Simulation summary

When an O atom (neighbours Ga at 1.94 Å (which has 4 O), Ga at 1.97 Å (4 O), Zn at 2.05 Å (4 O), In at 2.28 Å (6 O); 3.81 Å from the defect) at an O vacancy with one H 3.6 Å away (charge -1; as H on metal; the missing O was bonded to 2 In and 2 Zn; the metals nearest to the vacant site are In at 1.8 Å, In at 2.1 Å, Zn at 2.3 Å, Zn at 2.4 Å and In at 3.5 Å) in non-crystalline In–Ga–Zn oxide with [In]:[Ga]:[Zn] = 1:1:4 is calculated with HSE06 on r2SCAN geometries (remark: such values missed their lab check; a learned potential made the glass; it may ionize in a larger cell; metals trap two of the electrons, and in HSE06 such forms are almost never as stable as charge +1), the quadrupole coupling C_Q of ¹⁷O is -2.93 MHz and the field-gradient asymmetry η is 0.37.

When an O atom (bonded to 2 In and 2 Zn; 3.61 Å from the defect) at interstitial H (charge +1; as a hydroxyl; nearest metals Ga at 2.2 Å, Zn at 2.4 Å, Zn at 2.6 Å, Ga at 2.9 Å and In at 2.9 Å) in amorphous In-Ga-Zn oxide (In:Ga:Zn = 2:1:3) is calculated with LAK on r2SCAN geometries (remark: such values missed their lab check; a learned potential made the glass), the quadrupole coupling C_Q of ¹⁷O is 2.97 MHz.

When an O atom (bonded to 3 In at 2.07 to 2.14 Å) in a-In-Ga-O (cation ratio In:Ga = 2:1) (defect-free, quenched sample 5) is calculated with r2SCAN with semicore states (remark: such values missed their lab check; a learned potential made the glass), the quadrupole coupling C_Q of ¹⁷O is 5.43 MHz.

When an O atom (bonded to 2 In, 1 Ga and 1 Zn; 3.68 Å from the defect) at an O vacancy (charge 0; the missing O was bonded to 1 In and 2 Ga; nearest metals In at 1.6 Å, Ga at 1.8 Å, Ga at 2.1 Å, In at 2.9 Å and In at 3.6 Å) in amorphous In-Ga-Zn oxide (In:Ga:Zn = 2:3:1) is calculated with HSE06 on r2SCAN geometries (remark: such values missed their lab check; a learned potential made the glass), the quadrupole coupling C_Q of ¹⁷O is 3.38 MHz.

We ran r²SCAN on an O atom (bonded to 4 In; to 3 In without the defect; 3.38 Å from the defect) at an O vacancy with one H 3.8 Å away (charge -1; as H on metal; the missing O was bonded to 3 In; the metals nearest to the vacant site are In at 1.8 Å, In at 1.9 Å, In at 2.2 Å, In at 3.5 Å and In at 3.5 Å) in a-In2O3 (remark: such values missed their lab check; a learned potential made the glass; it may ionize in a larger cell; metals trap two of the electrons, and in HSE06 such forms are almost never as stable as charge +1; the sign means little, as η is near 1) and found that its quadrupole coupling C_Q of ¹⁷O is -2.34 MHz and its field-gradient asymmetry η is 0.90.

When an O atom (bonded to 1 In and 3 Zn; 3.23 Å from the defect) at an O vacancy (charge 0; the missing O was bonded to 4 Zn; nearest metals Zn at 1.6 Å, Zn at 1.8 Å, Zn at 1.8 Å, Zn at 2.2 Å and Zn at 2.7 Å) in a-In-Zn-O (cation ratio In:Zn = 1:5) is calculated with LAK on r2SCAN geometries (remark: such values missed their lab check; a learned potential made the glass; it may ionize in a larger cell; the sign means little, as η is near 1), the quadrupole coupling C_Q of ¹⁷O is -2.44 MHz.

When an O atom (bonded to 3 In and 1 Zn at 2.00 to 2.27 Å) in amorphous In-Ga-Zn oxide (In:Ga:Zn = 5:1:3) (defect-free, quenched sample 6) is calculated with LAK on r2SCAN geometries (remark: such values missed their lab check; a learned potential made the glass), the quadrupole coupling C_Q of ¹⁷O is -2.07 MHz.

We ran r²SCAN on an O atom (bonded to 2 Ga and 1 Zn; 2.91 Å from the defect) at an O vacancy (charge +2; the missing O was bonded to 2 Ga and 1 Zn; nearest metals Zn at 2.2 Å, Ga at 2.4 Å, Ga at 2.9 Å, Zn at 3.3 Å and Ga at 3.3 Å) in a-Ga-Zn-O (cation ratio Ga:Zn = 5:1) (remark: such values missed their lab check; a learned potential made the glass; includes a lasting rearrangement of the glass) and found that its quadrupole coupling C_Q of ¹⁷O is 5.56 MHz and its field-gradient asymmetry η is 0.52.

When an O atom (bonded to 2 In and 2 Zn; 2.48 Å from the defect) at interstitial H (charge -1; as a hydroxyl; nearest metals Zn at 2.2 Å, In at 2.5 Å, Zn at 2.5 Å, Zn at 2.6 Å and Zn at 2.7 Å) in a-In-Zn-O (cation ratio In:Zn = 1:2) is calculated with HSE06 on r2SCAN geometries (remark: such values missed their lab check; a learned potential made the glass; it may ionize in a larger cell; metals trap two of the electrons, and in HSE06 such forms are almost never as stable as charge +1; includes a lasting rearrangement of the glass), the quadrupole coupling C_Q of ¹⁷O is 2.98 MHz.

We ran r²SCAN on an O atom (bonded to 3 In and 1 Ga; 3.41 Å from the defect) at interstitial H (charge -1; as H on metal; nearest metals In at 1.8 Å, In at 1.9 Å, Zn at 2.7 Å, Zn at 3.0 Å and In at 3.2 Å) in amorphous In-Ga-Zn oxide (In:Ga:Zn = 2:1:1) (remark: such values missed their lab check; a learned potential made the glass; usually not the lowest form at this charge) and found that its quadrupole coupling C_Q of ¹⁷O is 1.94 MHz and its field-gradient asymmetry η is 0.76.

When an O atom (bonded to 2 Ga and 1 Zn; 3.89 Å from the defect) at an O vacancy holding one H (charge +1; as H on metal; the missing O was bonded to 2 In, 1 Ga and 1 Zn; nearest metals Zn at 2.0 Å, In at 2.2 Å, In at 2.3 Å, Ga at 2.5 Å and In at 3.3 Å) in non-crystalline In–Ga–Zn oxide with [In]:[Ga]:[Zn] = 1:2:1 is calculated with r²SCAN (remark: such values missed their lab check; a learned potential made the glass), the quadrupole coupling C_Q of ¹⁷O is 4.96 MHz and the field-gradient asymmetry η is 0.36.

When an O atom (bonded to 3 In and 1 Zn; 3.47 Å from the defect) at interstitial H (charge -1; as a hydroxyl; nearest metals Zn at 2.6 Å, In at 2.8 Å, Ga at 2.8 Å, In at 2.8 Å and Zn at 2.9 Å) in non-crystalline In–Ga–Zn oxide with [In]:[Ga]:[Zn] = 3:1:2 is calculated with LAK on r2SCAN geometries (remark: such values missed their lab check; a learned potential made the glass; it may ionize in a larger cell; metals trap two of the electrons, and in HSE06 such forms are almost never as stable as charge +1), the quadrupole coupling C_Q of ¹⁷O is 3.75 MHz.